DFT results

Formula; Symmetry; Functional; Remark; Result; observed
tetragonal W3Mo; P4/mmm; r2SCAN; -; formation energy 0.00 eV/atom; -
trigonal SrIr2P2; P3221; r2SCAN; -; "strontium electric field gradient (V_zz) -3.13 ×10²¹ V/m²; EFG asymmetry (Sr) 0.95; Sr quadrupolar coupling magnitude 23.1 MHz; highest-frequency Sr NQR line 3.55 MHz; phosphorus electric field gradient (V_zz) -2.66 ×10²¹ V/m²; EFG asymmetry (P) 0.30"; -
monoclinic La4RuPt; C2/c; r2SCAN; -; "real part of the dielectric constant at a wavelength of 633 nm 3.5; imaginary part of the dielectric function at 633 nm 15"; -
orthorhombic Cs2PdICl3; Amm2; r2SCAN+rVV10; -; "I quadrupolar coupling magnitude 1045 MHz; highest-frequency I NQR line 313 MHz"; -
monoclinic MgAg4Sn; C2/m; r2SCAN; -; "shear modulus 24.6 GPa; modulus of elasticity in tension 67.0 GPa; Poisson's ratio (μ) 0.36; crystal density 8.58 g/cm^3; bulk modulus (K) 82.4 GPa; universal elastic anisotropy index 1.8"; -
cubic Cs4PtH6; Im-3m; r2SCAN+rVV10; -; "n(Cs 5p) per atom summed over filled states 6.0; occupied Cs 5p band center relative to the Fermi level -10.85 eV; n(Pt 5d) per atom summed over filled states 8.8; occupied Pt 5d band center relative to the Fermi level -5.44 eV; n(H 1s) per atom summed over filled states 1.3; occupied H 1s band center relative to the Fermi level -5.13 eV"; -
rhombohedral CaZn17Al; R3m; r2SCAN; -; "calcium electric field gradient (V_zz) 0.66 ×10²¹ V/m²; EFG asymmetry (Ca) 0.00; Ca quadrupolar coupling magnitude 0.656 MHz; highest-frequency Ca NQR line 0.141 MHz; aluminum electric field gradient (V_zz) 0.61 ×10²¹ V/m²; EFG asymmetry (Al) 0.00"; -
orthorhombic Li3BrCl2; Fdd2; r2SCAN; -; volume 21.9 Å3/atom; -
trigonal potassium germanium fluoride; -; r2SCAN shifted to the HSE06 gap; -; "refractive index perpendicular to the c axis at 589 nm 1.43; n (E ∥ c, λ = 589 nm) 1.42"; refractive index = 1.383 (single crystal, at 589 nm, in the basal plane), refractive index = 1.381 (single crystal, at 589 nm, along c)
orthorhombic Co5Al; Cmmm; r2SCAN; -; formation energy -0.11 eV/atom; -
Ba2Au3ZnSb4; P-4m2; r2SCAN+rVV10; -; "volume-normalized absorption cross section of a small nanosphere in water (400–700 nm) 15 μm²/μm³; volume-normalized absorption cross section of a small nanosphere in water (700–1350 nm) 6.9 μm²/μm³"; -
monoclinic KNbO2F2; P21/m; r2SCAN; -; energy offset between the first and second valence bands 0.00 eV; -
tetragonal Y5Ru2Zn; I4/mcm; r2SCAN; metallic, and in good metals electrons carry most of the heat; "Pugh's ductility index (B/G) 3.02; longitudinal sound velocity 3.79 km s⁻¹; v_t 1.82 km s⁻¹; v_m 2.04 km s⁻¹; T_Debye 210 K; minimum lattice thermal conductivity 0.49 W m-1 K-1"; -
tetragonal Sr2RhZn3Sn4; P-4m2; r2SCAN; -; "N_4d(E_F) of Sr in states/(eV·Sr atom) 0.41; N_4d(E_F) of Rh in states/(eV·Rh atom) 0.97; N_3d(E_F) of Zn in states/(eV·Zn atom) 0.012; N_5s(E_F) of Sn in states/(eV·Sn atom) 0.068; N_5p(E_F) of Sn in states/(eV·Sn atom) 0.45"; -
cubic YMgPdZn; F-43m; r2SCAN; -; "real part of the dielectric constant at a wavelength of 633 nm -7.5; imaginary part of the dielectric function at 633 nm 5.3"; -
monoclinic RbNiTc2O8; C2/m; r2SCAN+U; -; net magnetization 0.08 Bohr magnetons per atom; -